Computed values

Within r²SCAN with HSE06 band edges, Li on Sr's site in Sr6ScAl(BO3)6 (R-3) (in the growth that favours it most) (remark: further charges may be stable) is found to have an energy of defect formation with the Fermi level at the gap centre of -0.01 eV.
The Rh vacancy in Rh$_{2}$Ti$_{2}$SbAs (Pm) (site 1a at 0.24 0 1.0) was studied in r²SCAN with HSE06 band edges (remark: further charges may be stable), where its number of unpaired electrons in the +1 charge state equals 0.00, its number of unpaired electrons in the 0 charge state equals 1 and its number of unpaired electrons in the -1 charge state equals 2.
Within DFT-r2SCAN, a neutral Ag vacancy in Ag6Au (R-3m) (site 6c at 0 0 0.43, Ag-rich) is found to have an energy of formation with atoms fixed at their unrelaxed positions of 0.77 eV and a change in total magnetization of 0.0 Bohr magnetons.
Er on Sr's site in SrCu2O4 (I41/a) was studied in DFT-HSE06 (remark: further charges may be stable; 4f levels left out), where its ε(+/0) − E$_{v}$ equals 1.65 eV and its E$_{c}$ − ε(+/0) equals 0.66 eV.
Within r²SCAN+rVV10 with HSE06 band edges, Ce on In's site in ZnInGeAs3 (Cm) is found to have a number of unpaired electrons in the 0 charge state of 1.
Within DFT-r2SCAN, the Gd$_{3}$La$_{5}$O$_{12}$ (001) surface (P1) (La$_{3}$GdO$_{6}$ termination above LaO$_{2}$ and La$_{2}$O, from the bulk band edges) is found to have an electron affinity (EA) of 0.58 eV.
The Nb self-interstitial in R-Nb$_{2}$O$_{5}$ (C2/m) was studied in DFT-HSE06, where its E$_{ZPL}$ (hole capture, initial charge +4) equals 2.57 eV, its relaxation energy for hole capture in charge state +4 equals 1.17 eV, its mean phonon energy E$_{ph}$ for capture of a hole by the +4 charge state equals 81 meV, its classical NMP hole-capture barrier (initial charge state +4) equals 0.41 eV, its emission peak energy for radiative hole capture in charge state +4 equals 1.40 eV and its spectral width of the emission at room temperature (h⁺ capture, initial q = +4) equals 0.76 eV.
Substitutional Cl on the O site in tetragonal ErPO$_{4}$ (in the growth that favours it most) was studied in r²SCAN with HSE06 band edges, where its formation energy at the VBM for charge state +1 equals -0.83 eV, its formation energy at the VBM for charge state 0 equals 4.10 eV and its formation energy at the VBM for charge state -1 equals 8.20 eV.